First-principles data

Crystal & Symmetry & System & Theory & Remark & Maximum zone-center phonon frequency (no LO-TO splitting) [cm^-1] & lab value \\
\hline
KTaO3 & Pm-3m & started as P4mm & r2SCAN & without LO-TO splitting & 536 & highest zone-centre phonon = 838 cm⁻¹ (cubic perovskite, 295 K, infrared reflectance) \\